orthorhombic Au2O3(010) on orthorhombic BaNb2O6(010)
functional: r²SCAN+rVV10 with HSE06 band edges
valence offset (film less substrate): 1.68 eV
conduction offset (film less substrate): -0.166 eV